Q: What does harmonic transition-state theory on optB88-vdW//rev-vdW-DF2 give for the reaction Ru(C6H6)(chd)* → Ru(cyclo[CCHCHCHCHCH])(chd)* + H* on Ru(10-11) (chd: 1,3-cyclohexadiene) (remark: the same calculation in rev-vdW-DF2 missed its lab check on barriers)?
A: The log10 of the forward rate constant in s⁻¹ (200 °C) is 8.1, the log10 of the forward rate constant in s⁻¹ (300 °C) is 9.1, the log10 of the forward rate constant in s⁻¹ (400 °C) is 9.8, the log10 of the backward rate constant in s⁻¹ (300 °C, per site at unit coverages) is -18.3 and the log10 of the reaction probability per collision from the gas (300 °C) is 0.0.

Task: estimate the optB88-vdW//rev-vdW-DF2 result for H transfer from CH₃OH* to Me-amd* to form HMe-amd* and CH₃O* on Ir(111) (HMe-amd: N,N'-dimethylacetamidine, Me-amd: N,N'-dimethylacetamidinate) (remark: not checked against measurements).
Answer: reaction energy (each species adsorbed separately) 0.38 eV

Q: What does r2SCAN+rVV10 on rescaled rev-vdW-DF2 geometries give for arsenic incorporated at one lattice site of the aluminum plane that terminates the (001) surface of theta-phase CuAl₂ (remark: the same calculation in rev-vdW-DF2 missed its lab check on pure metals)?
A: The substitution energy (As taken from gaseous AsH3 minus 3/2 H2, Al returned to solid Al) is -0.83 eV and the segregation energy (from the like site 4.7 Å deep, negative if this site is favored) is -0.87 eV.

Q: What does transition-state theory on r2SCAN+rVV10 (no better than guessing on published processes) give for the initial uptake of BCl3 with no inhibitor on bare Si(100), with buckled dimers (p(2×2)) versus amorphous Si3N4 with 4.3 NH2 and 4.3 NH per nm² (precursor at 10 Pa) (remark: this method missed its lab check on sticking probabilities; first steps on ideal surfaces, not a film's selectivity; one patch of a glass that a learned potential made; the limits are for a further step that takes 1 s or no time; the slab has a lower form; this approach missed its lab check on selectivity; uptake on bare Si may be too high)?
A: The lower limit of log10 of the uptake rate on bare Si over that on Si3N4 (500 °C) is -1.4, the lower limit of log10 of the uptake rate on bare Si over that on Si3N4 (600 °C) is -3.0, the upper limit of log10 of the uptake rate on bare Si over that on Si3N4 (500 °C) is 0.0 and the upper limit of log10 of the uptake rate on bare Si over that on Si3N4 (600 °C) is 0.0.

Q: What does binary-encounter-Bethe (BEB) theory on Hartree-Fock orbitals with an ωB97M-V threshold give for gaseous SnBr (name: tin monobromide) (remark: not checked against measurements)?
A: The total electron-impact ionization cross section at 50 eV is 9.09 Å², the total electron-impact ionization cross section at 70 eV is 8.77 Å², the total electron-impact ionization cross section at 100 eV is 7.90 Å², the total electron-impact ionization cross section at 200 eV is 5.62 Å², the total electron-impact ionization cross section at 500 eV is 3.04 Å² and the total electron-impact ionization cross section at 1000 eV is 1.78 Å².

Q: What does transition-state theory on rev-vdW-DF2//r2SCAN+rVV10 give for trichloro(cyclopentadienyl)hafnium adsorbed on amorphous Si₃N₄ surface with 4.3 NH₂ nm⁻² and 4.3 NH nm⁻² (slab cell with a surface area of 1.16 nm²) (remark: not checked against measurements; one patch of a glass that a learned potential made; the slab has a lower form)?
A: The Arrhenius activation energy of molecular desorption (250 °C) is 1.15 eV, the log10 of the rate constant of molecular desorption in s⁻¹ (150 °C) is 6.0, the log10 of the rate constant of molecular desorption in s⁻¹ (250 °C) is 8.6, the log10 of the rate constant of molecular desorption in s⁻¹ (350 °C) is 10.4 and the log10 of the rate constant of molecular desorption in s⁻¹ (450 °C) is 11.7.

Q: What does r2SCAN+rVV10 give for an O atom (in C4CoO4; bonded to C; O-C 1.18 Å) of reacted Co2(CO)8 (split into 2 × C4CoO4 (on Co and Si)) on clean Si-Co-Si trilayer-terminated CoSi₂(111) (adsorbed at an areal density of 0.91/nm²) (remark: other products may be lower)?
A: The height above the adsorbate-free surface's top heavy atom is 2.3 Å.

Q: What does rev-vdW-DF2 give for the reaction CH2CC* → CH2C* + C* on Al-terminated Al3Ti(110) (remark: the saddle has no imaginary mode on a rigid slab)?
A: The C-C distance in the transition state (breaking bond) is 2.22 Å, the net Bader charge on the adsorbate in the transition state is -3.51 e and the zero-point correction to the forward barrier is -0.03 eV.

Task: estimate the ωB97X-D3(BJ) result for the gas-phase reaction CH3C(O)OH + Si(CH3)(OSiH3)3 → CH4 + Si(OSiH3)3(OC(O)(CH3)) (second reactant: a molecular model of a methyl; surface modeled: a low-k organosilicate).
Answer: H-O distance (reacting bond in the first reactant) 0.97 Å, H-O Mayer bond order (reacting bond in the first reactant) 0.95, Si-C distance (reacting bond in the second reactant) 1.84 Å, Si-C Mayer bond order (reacting bond in the second reactant) 1.22 and Hirshfeld charge on the Si at the reaction site in the second reactant 0.57 e

Task: estimate the r2SCAN meta-GGA result for CrSi2-type TaGe₂.
Answer: lattice constant a 4.970 Å and lattice constant c 6.744 Å
In experiments on it, a = 4.958, c = 6.751 Å (CrSi2 type).

Q: What does r2SCAN meta-GGA give for an O atom (bonded to 4 In; 3.16 Å from the defect) at an O vacancy (charge +2; the missing O was bonded to 4 In; nearest metals In at 2.0 Å, In at 2.1 Å, In at 2.3 Å, In at 2.6 Å and In at 3.4 Å) in amorphous oxide of In and Zn in the atomic ratio 2:1 (remark: not checked against measurements; a learned potential made the glass; without the cell's charged background, about 0.2 eV higher per unit of positive charge; with the core hole its sign may differ)?
A: The initial-state O 1s binding-energy shift (relative to its element's mean in the defect-free film) is -0.03 eV and the initial-state O 1s binding-energy shift (relative to the same atom without the defect) is -0.03 eV.

Q: What does RPBE give for C on the Si site at the (114)[11̄0] symmetric tilt grain boundary in C11b WSi₂ (A = 0.82 nm² per solute) (remark: not checked against measurements)?
A: The segregation energy from a substitutional site in bulk WSi2 (negative if bound) (most stable site) is -2.39 eV.

Q: What does r2SCAN meta-GGA give for the point defect Ru_Ga in GaP (M_tot = 2 μ_B at q = -1, M_tot = 3 μ_B at q = -2) (remark: the spin is unsure; this method missed its lab check)?
A: The transition level above valence band (-1/-2) is 1.60 eV and the transition level below conduction band (-1/-2) is 0.25 eV.

Q: What does B2GP-PLYP-D3(BJ)//ωB97X-D3(BJ) give for gaseous Pt(CO)3 (name: tricarbonylplatinum) (remark: not checked against measurements)?
A: The vertical ionization energy is 9.51 eV, the vertical electron affinity is 1.09 eV, the adiabatic electron affinity is 1.33 eV and the anion vertical detachment energy is 1.37 eV.

Q: What does HSE06-D3(BJ)//r2SCAN+rVV10 give for the reaction C4H12NSi* + NH3 → C4H14N2Si + H* at a full inhibitor layer of bis(dimethylamino)dimethylsilane (bound by SiMe2(NMe2)2 + H* → SiC4H12N* + C2H7N; 0.7 per nm²) on methylated a-SiO₂ slab modeling SiOCH, bearing 2.8 Si-CH₃ groups and 1.4 OH groups per nm² (slab cell with a surface area of 1.45 nm²) (remark: r2SCAN+rVV10 missed its lab check on layers' densities and losses; one patch of a glass that a learned potential made; the slab may have a lower form)?
A: The activation barrier (from the adsorbed state) is 1.52 eV, the transition-state energy (relative to the separated reactants) is 1.16 eV, the reaction energy (from the separated reactants to the adsorbed products) is 0.21 eV, the reaction energy (from the separated reactants to the separated products) is 1.24 eV and the desorption energy of the gaseous product is 1.03 eV.

Q: What does G0W0 from r2SCAN + r2SCAN relaxation energies give for the point defect Bi_Y in cubic Y₂O₃ in Ia3̄ (Wyckoff 8a site, 6-fold coordinated by O, mean neighbour distance 2.28 Å) (remark: spin-orbit coupling matters here, and is left out; the host's gap may be too narrow; not converged with the cell's size; not checked against measurements)?
A: The transition level above valence band (+2/0) is 1.89 eV and the transition level above valence band (0/-2) is 5.01 eV.

Task: estimate the ωB97M-V/SMD//B3LYP-D4 result for the third transition state in the aqueous cleavage of the Ti-O bond of Ti(OH)2F-OTi(OH)3 (a cluster model of TiO2) by HF with H3O⁺ (3 further explicit waters, etchant at 1 mol/L, its parts already together, a path on which the metal first binds the new group; at this point: Ti-O breaks).
Answer: Ti-O Wiberg bond order (bond to the leaving group) 0.03, intrinsic atomic orbital charge on the central Ti 1.62 e and intrinsic atomic orbital charge on the leaving O -0.74 e

Q: What does B2GP-PLYP-D3(BJ)//ωB97X-D3(BJ) give for gaseous MoF(OH)⁻ (sextet, anion of: fluoro(hydroxo)molybdenum) (remark: a ground state's spin is unsure)?
A: The electronic energy of the quartet relative to the sextet is 0.01 eV.

Task: estimate the r2SCAN meta-GGA result for LiTaO₃ in R3c (LiNbO₃ prototype, [101̄0] tensile loading, all other stresses zero) (remark: this method missed its lab check).
Answer: ideal tensile strength (first peak of the true stress) 13.4 GPa and ratio of the ideal strength to the Young's modulus 0.062

Task: estimate the PBE0-D3(BJ)//ωB97X-D3(BJ) result for the gas-phase dissociative electron attachment e⁻ + AlH2(NEt2) → AlH2⁻ + NEt2 (remark: not checked against measurements).
Answer: thermochemical threshold energy at 0 K 2.78 eV

Task: estimate the PBEsol ΔSCF on r2SCAN+rVV10 geometries result for a surface Al atom (bonded to 5 O, and to N of the adsorbate; 1.9 Å below the adsorbate-free surface's top heavy atom) beside intact adsorbed HNMe2 on a-Al₂O₃ with OH coverage of 7.2 nm⁻² (adsorbed at an areal density of 0.90/nm²) (remark: one small patch, and a learned potential made the glass; the surface is metastable, as it has a lower form).
Answer: core-level Al 2p3/2 binding-energy shift (relative to the substrate's own line) 0.51 eV

Task: estimate the r2SCAN-D4//ωB97X-D3(BJ) result for the gas-phase dissociative ionization e⁻ + Zr(OMe)2 → Zr(OMe)⁺ + OCH3 + 2 e⁻ (remark: not checked against measurements; a ground state's spin is unsure).
Answer: thermochemical threshold energy at 0 K 10.63 eV

Task: estimate the LAK on r2SCAN geometries result for a Ga atom (bonded to 4 O at 1.82 to 1.89 Å) (the higher in coupling of 2 such) in non-crystalline In–Ga–Zn oxide with [In]:[Ga]:[Zn] = 1:3:2 (non-defective cell, melt-quench realization 2) (remark: such values missed their lab check; a learned potential made the glass).
Answer: quadrupole coupling C_Q of ⁷¹Ga 12.4 MHz

Task: estimate the ωB97M-V//ωB97X-D3(BJ) result for the splitting of a free BCl(PH₃) molecule into neutral B(PH₃) and Cl fragments (remark: not checked against measurements; a ground state's spin is unsure; the neutral has a lower form).
Answer: bond dissociation energy at 0 K 4.97 eV

Task: estimate the LAK + Boltzmann transport with a constant mean free path result for Mo₂RuB₂ in Pnnm (r2SCAN cell and atomic positions, with b > a > c) (remark: the same calculation in r2SCAN missed its lab check; the mean Hall coefficient's sign depends on the scattering that is assumed; so anisotropic that a polycrystal's value can lie far from the mean).
Answer: ordinary weak-field Hall coefficient at 295 K (negative if electron-like) (field along a) -1.45 ×10⁻¹⁰ m³/C, ordinary weak-field Hall coefficient at 295 K (negative if electron-like) (field along b) 0.619 ×10⁻¹⁰ m³/C, ordinary weak-field Hall coefficient at 295 K (negative if electron-like) (field along c) 0.847 ×10⁻¹⁰ m³/C and ordinary weak-field Hall coefficient at 295 K (negative if electron-like) (averaged over directions) 0.004 ×10⁻¹⁰ m³/C

Q: What does r2SCAN ΔSCF on r2SCAN+rVV10 geometries give for a surface Co atom (bonded to 9 Co, and to O of the adsorbate; 0.2 Å above the adsorbate-free surface's top heavy atom) beside intact adsorbed EtOH on clean (0001) surface of cobalt (adsorbed at an areal density of 1.19/nm²) (remark: its calibration, in a metal, may not carry over; about the mean of a spin-split line)?
A: The core-level Co 2p3/2 binding energy (from the Fermi level, calibrated to one measured line) is 778.32 eV.

Q: What does r2SCAN meta-GGA give for a V_N-F_O pair in Si₂N₂O in Cmc2₁ (most stable geometry for each charge state) (remark: not checked against measurements)?
A: The lowest principal value of the elastic dipole (positive if it expands the crystal) (charge -2, Fermi level at the valence band top) is -11.5 eV, the middle principal value of the elastic dipole (positive if it expands the crystal) (charge -2, Fermi level at the valence band top) is 3.3 eV and the highest principal value of the elastic dipole (positive if it expands the crystal) (charge -2, Fermi level at the valence band top) is 12.3 eV.

Task: estimate the PBEsol ΔSCF on r2SCAN+rVV10 geometries result for GaN(10-10), with one F on each top Ga and one H on each top N (remark: its lab check passed, but had no case like this).
Answer: core-level N 1s binding energy (interior line, about 6 Å deep, from the vacuum level, calibrated to one measured line) 403.84 eV

Task: estimate the LAK result for TaCoSi in Pnma (at the r2SCAN equilibrium geometry, lattice constants ordered b < a < c).
Answer: ballistic conductance per area (across the (111) plane) 0.155 ×10¹⁵ S/m²

Task: estimate the LAK on r2SCAN geometries result for an O atom (of a hydroxyl; neighbours Zn at 1.89 Å (which has 4 O), Zn at 1.94 Å (4 O), In at 2.29 Å (6 O); H at 1.002 Å; 1.0 Å from the defect) at interstitial H (charge -1; as a hydroxyl; nearest metals Zn at 2.6 Å, Zn at 2.6 Å, Ga at 2.6 Å, Ga at 2.6 Å and In at 2.9 Å) in non-crystalline In–Ga–Zn oxide with [In]:[Ga]:[Zn] = 1:1:2 (remark: such values missed their lab check; a learned potential made the glass; metals trap two of the electrons, and in HSE06 such forms are almost never as stable as charge +1; includes a lasting rearrangement of the glass).
Answer: quadrupole coupling C_Q of ¹⁷O -4.60 MHz and field-gradient asymmetry η 0.40

Q: What does r2SCAN+rVV10 give for a near-interface Si dangling bond with three N back-bonds at Si₃N₄/GaN(11̄00) (5.0 Å into the amorphous Si3N4 from interface 2, total charge 0, reaction: Si• + H2 → Si-H + H) (remark: one path at one site in one model; the released atom ends up bonded, not free; an end point may not be fully relaxed; the bonds that change differ from those named; more than one step, with one saddle converged; not checked against measurements)?
A: The forward barrier is 0.41 eV.

Task: estimate the ωB97M-V/SMD//B3LYP-D4 with no outer waters result for [NbO(C₃H₂O₄)(OH)(H₂O)₂] in water (distorted octahedral, singlet, ligand bound by 2 carboxyl O; ligand, in any protonation state: malonate).
Answer: intrinsic atomic orbital charge on Nb 1.84 e, intrinsic atomic orbital charge on the malonate ligand -1.20 e, mean intrinsic atomic orbital charge per water ligand 0.18 e, intrinsic atomic orbital charge on the hydroxide ligand -0.38 e, intrinsic atomic orbital charge on the oxo ligand -0.63 e and intrinsic atomic orbital charge on the most positive H 0.455 e